Computed values

formula & symmetry & system & functional & remark & result \\
\hline
heavily cadmium-doped GaAlAs2 (P-4m2) with 12.5% aluminum-site substitution (1.4×10²¹ cm⁻³) & - & ordered alloy, periodically repeated neutral dopants, lattice constants fixed at the undoped r2SCAN values, no SOC & LAK on r²SCAN geometries & not checked against measurements & Bloch character of the unfolded band at the Fermi energy 66 %; fraction of the band's weight on cadmium at the Fermi surface 7.5 %; pre-doping band weight on the replaced atom at EF 1.1 % \\
Si(100)-(2×1), with one H on each dimer atom & - & etch step (*Si)2(*SiH)SnH + H2O2(g) → (*Si)(*SiH)SnH(OH) + *Si(OH) (H2O2 breaking the Sn-Si back bond; Sn in place of the reacting Si atom), 1.18 nm² cell & r²SCAN+rVV10 & this method missed its lab check on barriers; a lower path may exist; its electronic state is in doubt; the saddle may be that of another motion & Ea (from the adsorbed state) 0.93 eV; saddle-point energy relative to the separated-reactant asymptote 0.60 eV; back-reaction barrier 4.46 eV; overall energy barrier (largest rise from any state to a later one) 0.93 eV \\
reaction SiHCl3* → SiHCl2* + Cl* on Si-terminated NbSi2(10-12) precovered with 3.9 CH3O per nm² & - & supercell area of 1.53 nm² & optB88-vdW//rev-vdW-DF2 & the same calculation in rev-vdW-DF2 missed its lab check on clean surfaces' barriers; it may split as it lands; the path may rise further; only an estimate, as no saddle converged & forward activation barrier from the adsorbed reactant 0.42 eV \\
carbon & No. 227 & Mg_C, spin-polarized, total moment 3 μB at charge state +1 and 2 μB at charge state 0 & HSE06 hybrid DFT & such values missed their lab check & lattice relaxation energy in charge state +1, starting from the relaxed structure of charge state 0 0.15 eV; Huang–Rhys factor in charge state +1, starting from the geometry of charge state 0 1.7; effective phonon energy at charge +1, +1/0 configuration coordinate 87 meV; lattice relaxation energy in charge state 0, starting from the relaxed structure of charge state +1 0.15 eV; Huang–Rhys factor in charge state 0, starting from the geometry of charge state +1 1.6; effective phonon energy at charge 0, +1/0 configuration coordinate 91 meV \\
Mo(110) surface with a 1/2 ML (2×1) oxygen overlayer in threefold sites & - & C atom (bonded to 3 H and C; C-C 1.51 Å) of intact adsorbed Hf(NEtMe)4, adsorbed at a surface density of 0.55 × 10¹⁴ per cm² & RPBE ΔSCF on r²SCAN+rVV10 geometries & not checked against measurements; at best metastable, as a reacted form is lower & core-level C 1s binding-energy shift (relative to C bonded to 3 H and C in gaseous Hf(NEtMe)4, after adding the adsorbate-free surface's work function) -0.95 eV \\
wurtzite GaN co-doped with Mg (16.7% of cation sites) and Ti (16.7% of cation sites) & - & (0001) film, +2% epitaxial strain, one Ga32Mg8Ti8N48 SQS supercell, single-domain state & r2SCAN meta-GGA & not checked against measurements & elastic constant C11 276 GPa; elastic constant C12 107 GPa; elastic constant C13 100 GPa; elastic constant C33 246 GPa; elastic constant C44 87 GPa \\
TMS-silylated amorphous SiO2 with 2.1 O-SiMe3 and 2.1 OH per nm² & - & C atom (in C6H10; bonded to 2 H and 2 C; one of 2 alike) of reacted 3-hexyne (turned into C7H13 (with CH3 from the slab, on Si)), adsorbed at a surface density of 0.69 × 10¹⁴ per cm² & HSE06 ΔSCF on r²SCAN+rVV10 geometries & its lab check passed, but had no case like this; one small patch, and a learned potential made the glass; the surface is metastable, as it has a lower form; other products may be lower & C 1s core ionization energy (relative to the vacuum level of the surface with no adsorbate, calibrated using one experimental peak) 289.60 eV \\
dinickel silicide & No. 62 & In diffusion by exchange with a vacancy, Ni-substitutional, in a pair with V_Ni, axes chosen so that c > a > b & r2SCAN meta-GGA & not checked against measurements; activation energies built on it missed their lab check & diffusion barrier along [100] 1.46 eV; upper bound on the migration barrier within the (001) plane 1.48 eV; upper bound on the migration barrier for three-dimensional diffusion 1.72 eV; maximum saddle-point energy of the dopant-moving jumps, with the lowest dopant–vacancy pair as zero 1.09 eV \\
gas-phase dissociative electron attachment e⁻ + Ti(NMe2)3(SMe) → Ti(NMe2)2(SMe)⁻ + NMe2 & - & - & B2GP-PLYP-D3(BJ)//ωB97X-D3(BJ) & not checked against measurements & thermodynamic threshold (T = 0 K) 3.29 eV \\
tausonite (SrTiO3) & - & K on Ti's site, with the pure elements as reservoirs & rev-vdW-DF2 with HSE06 band edges & not converged with the cell's size; not checked against measurements & ΔHf (EF = E_VBM + Eg/2) 10.42 eV; defect charge state q (EF at midgap) -3 e \\
Nb at the coincidence interface of Ru(0001) with Ti-terminated TiN(111) & - & one solute atom per 1.01 nm², matched at 16:13 surface cells, rotated by 13.9°, TiN strained by 0.3% and 0.3% & DFT (PBEsol) & not checked against measurements; an idealized interface, with no sites tried inside the TiN & segregation energy at the preferred site with respect to the substitutional position in bulk Ru (negative = exothermic) -0.20 eV \\
the gas-phase abstraction Al(CH3CH(CH3)O)(CH3)2 + H → Al(CH3CH(CH2)O)(CH3)2 + H2 & - & - & ωB97X-D3(BJ) & - & ΔS_rxn at 298 K and 1 bar 16.3 J/(mol K); change in zero-point energy on reaction -12.6 kJ mol⁻¹ \\